{"compound": "Si vacancy with added H near the interface of SiO2 on 4H-SiC(11-20)", "system": "interface 1, 2.3 Å inside the 4H-SiC", "method": "HISS", "remark": "one site in one model; shallow levels aren't counted; the passivant doesn't stay bonded at the defect; the defect moves or rebonds away from this site; its rebonding leaves an atom further out short of a bond; its depth differs with its charge", "stable charge with the Fermi level at the VBM of 4H-SiC [e]": 2, "stable charge with the Fermi level at the CBM of 4H-SiC [e]": -3}